DFT results

## PbZrO3 (P4mm, #99)
MS2 results
electron effective mass: 0.32 m_0

## ordered AlP0.5As0.5 (P-4m2, #115), constrained to the Ga2PAs lattice
r²SCAN results
remark: doubtful
electron effective mass: 0.32 m_0

## Al6PAs2Sb3 (Pm, #6)
RPBE results
electron effective mass: 0.20 m_0

## ordered Cd0.5Zn0.5Se (P3m1, #156)
PBE+D3(BJ) results
electron effective mass: 0.07 m_0

## ordered Hf0.5Zr0.5O2 (Pban, #50)
PBE results
electron effective mass: 0.88 m_0

## HfSnTe2Se2 (C2, #5), under uniaxial strain of -0.75% in the [100] direction
r²SCAN results
electron effective mass: 0.54 m_0

## Pb2HfTiO6 (Pmm2, #25), +2% axial strain along [010] at fixed cross-section
PBEsol results
remark: doubtful
electron effective mass: 1.09 m_0

## Cd7S4Se3 (R3m, #160)
PBEsol+D3(BJ) results
electron effective mass: 0.09 m_0